Task: estimate the binary-encounter-Bethe (BEB) theory on G0W0 levels//ωB97X-D3(BJ) result for gaseous Rh(C2H4)(CO) (name: carbonyl(ethylene)rhodium) (remark: not checked against measurements).
Answer: total electron impact ionisation cross-section at 70 eV 16.3 Å², total electron impact ionisation cross-section at 100 eV 15.9 Å², total electron impact ionisation cross-section at 200 eV 12.9 Å², total electron impact ionisation cross-section at 500 eV 7.75 Å² and total electron impact ionisation cross-section at 1000 eV 4.74 Å²

Task: estimate the binary-encounter-Bethe (BEB) theory on G0W0 levels//ωB97X-D3(BJ) result for gaseous CuCl(vtms) (name: chloro(vinyltrimethylsilane)copper) (remark: not checked against measurements).
Answer: total electron impact ionisation cross-section at 70 eV 22.8 Å², total electron impact ionisation cross-section at 100 eV 22.8 Å², total electron impact ionisation cross-section at 200 eV 19.2 Å², total electron impact ionisation cross-section at 500 eV 12.0 Å² and total electron impact ionisation cross-section at 1000 eV 7.45 Å²